Calculated properties

We ran r2SCAN + SOC on hole carriers in ThGa₂ (space group I4₁/amd) (remark: The undoped crystal's own electrons and holes change the coefficient by 10 μV/K or more up to 10²⁰ per cm³ at 300 K, up to 10²⁰ at 600 K and up to 10²¹ at 900 K, and the second set's often at heavier doping and lower temperature too. Those values hang on the overlap, and on giving electrons and holes the same relaxation time. r2SCAN can close a real gap. HSE06 gives these bands no gap) and found that its Seebeck coefficient at 900 K (doping 1e+18 per cm³) is 7 μV/K, its Seebeck coefficient at 900 K (doping 1e+19 per cm³) is 9 μV/K, its Seebeck coefficient at 900 K (doping 1e+20 per cm³) is 21 μV/K and its Seebeck coefficient at 900 K (doping 1e+21 per cm³) is 66 μV/K.
When hole carriers in CuGaSiSe₄ (space group I4̄) is calculated with r2SCAN + SOC, the Seebeck coefficient at 900 K (doping 1e+18 per cm³) is 818 μV/K, the Seebeck coefficient at 900 K (doping 1e+19 per cm³) is 620 μV/K, the Seebeck coefficient at 900 K (doping 1e+20 per cm³) is 422 μV/K and the Seebeck coefficient at 900 K (doping 1e+21 per cm³) is 225 μV/K.
We ran HSE06 + SOC on n-type conduction in Ge₃F₈ (space group P2₁/c) and found that its Seebeck coefficient at 900 K (doping 1e+18 per cm³) is -729 μV/K, its Seebeck coefficient at 900 K (doping 1e+19 per cm³) is -531 μV/K, its Seebeck coefficient at 900 K (doping 1e+20 per cm³) is -333 μV/K and its Seebeck coefficient at 900 K (doping 1e+21 per cm³) is -137 μV/K.
We ran r2SCAN + SOC on electrons in TbCu4In (space group F-43m) (remark: The undoped crystal's own electrons and holes change the coefficient by 10 μV/K or more up to 10²⁰ per cm³ at 300 K, up to 10²⁰ at 600 K and up to 10²⁰ at 900 K, and the second set's often at heavier doping and lower temperature too. Those values, of which some even have their sign reversed, hang on the overlap, and on giving electrons and holes the same relaxation time. r2SCAN can close a real gap. In the DFT code and without spin-orbit coupling, HSE06 gives these bands no gap) and found that its Seebeck coefficient at 900 K (doping 1e+18 per cm³) is 3 μV/K, its Seebeck coefficient at 900 K (doping 1e+19 per cm³) is 0 μV/K, its Seebeck coefficient at 900 K (doping 1e+20 per cm³) is -28 μV/K and its Seebeck coefficient at 900 K (doping 1e+21 per cm³) is -82 μV/K.
When hole carriers in SrZn(OH)₄·H₂O (space group P1̄) is calculated with HSE06 + SOC (remark: The holes are so heavy that they may hop rather than move in bands, which the calculation assumes), the Seebeck coefficient at 900 K (doping 1e+18 per cm³) is 856 μV/K, the Seebeck coefficient at 900 K (doping 1e+19 per cm³) is 657 μV/K, the Seebeck coefficient at 900 K (doping 1e+20 per cm³) is 459 μV/K and the Seebeck coefficient at 900 K (doping 1e+21 per cm³) is 260 μV/K.
When n-type conduction in Ag₂TiF₆ (space group P3̄1m) is calculated with r2SCAN + SOC (remark: The electrons are so heavy that they may hop rather than move in bands, which the calculation assumes), the Seebeck coefficient at 900 K (doping 1e+18 per cm³) is -897 μV/K, the Seebeck coefficient at 900 K (doping 1e+19 per cm³) is -699 μV/K, the Seebeck coefficient at 900 K (doping 1e+20 per cm³) is -501 μV/K and the Seebeck coefficient at 900 K (doping 1e+21 per cm³) is -301 μV/K.
When n-type conduction in CuInZrS₃ (space group Cmcm) is calculated with r2SCAN + SOC (remark: The undoped crystal's own electrons and holes change the coefficient by 10 μV/K or more up to 10¹⁸ per cm³ at 600 K and up to 10¹⁹ at 900 K, and the second set's often at heavier doping and lower temperature too. Those values hang on the gap, and on giving electrons and holes the same relaxation time. r2SCAN usually makes a gap too narrow. HSE06 gives these bands a gap of 1.14 eV), the Seebeck coefficient at 900 K (doping 1e+18 per cm³) is -75 μV/K, the Seebeck coefficient at 900 K (doping 1e+19 per cm³) is -431 μV/K, the Seebeck coefficient at 900 K (doping 1e+20 per cm³) is -319 μV/K and the Seebeck coefficient at 900 K (doping 1e+21 per cm³) is -133 μV/K.
We ran r2SCAN + SOC on electrons in wolframite-type GaTaO4 (space group P2/c) and found that its Seebeck coefficient at 900 K (doping 1e+18 per cm³) is -754 μV/K, its Seebeck coefficient at 900 K (doping 1e+19 per cm³) is -556 μV/K, its Seebeck coefficient at 900 K (doping 1e+20 per cm³) is -360 μV/K and its Seebeck coefficient at 900 K (doping 1e+21 per cm³) is -176 μV/K.
We ran r2SCAN + SOC on n-type conduction in B1 RbBr and found that its Seebeck coefficient at 900 K (doping 1e+18 per cm³) is -513 μV/K, its Seebeck coefficient at 900 K (doping 1e+19 per cm³) is -317 μV/K and its Seebeck coefficient at 900 K (doping 1e+20 per cm³) is -140 μV/K.
When hole carriers in NiPd₃S₄ (space group P4₂/m) is calculated with r2SCAN + SOC (remark: The undoped crystal's own electrons and holes change the coefficient by 10 μV/K or more up to 10¹⁸ per cm³ at 300 K, up to 10²⁰ at 600 K and up to 10²¹ at 900 K, and the second set's often at heavier doping and lower temperature too. Those values, of which some even have their sign reversed, hang on the gap, and on giving electrons and holes the same relaxation time. r2SCAN usually makes a gap too narrow. HSE06 gives these bands a gap of 1.06 eV), the Seebeck coefficient at 900 K (doping 1e+18 per cm³) is -195 μV/K, the Seebeck coefficient at 900 K (doping 1e+19 per cm³) is -192 μV/K, the Seebeck coefficient at 900 K (doping 1e+20 per cm³) is -125 μV/K and the Seebeck coefficient at 900 K (doping 1e+21 per cm³) is 193 μV/K.
When hole carriers in Mg₃Hf₂TiN₆ (space group C2/m) is calculated with r2SCAN + SOC (remark: The undoped crystal's own electrons and holes change the coefficient by 10 μV/K or more up to 10¹⁸ per cm³ at 900 K, and the second set's often at heavier doping and lower temperature too. Those values hang on the gap, and on giving electrons and holes the same relaxation time. r2SCAN usually makes a gap too narrow. HSE06 gives these bands a gap of 1.73 eV), the Seebeck coefficient at 900 K (doping 1e+18 per cm³) is 635 μV/K, the Seebeck coefficient at 900 K (doping 1e+19 per cm³) is 532 μV/K, the Seebeck coefficient at 900 K (doping 1e+20 per cm³) is 339 μV/K and the Seebeck coefficient at 900 K (doping 1e+21 per cm³) is 166 μV/K.
When hole carriers in δ′-NbN (space group P6₃/mmc) is calculated with HSE06 + SOC, the Seebeck coefficient at 900 K (doping 1e+18 per cm³) is 20 μV/K, the Seebeck coefficient at 900 K (doping 1e+19 per cm³) is 20 μV/K, the Seebeck coefficient at 900 K (doping 1e+20 per cm³) is 21 μV/K and the Seebeck coefficient at 900 K (doping 1e+21 per cm³) is 23 μV/K.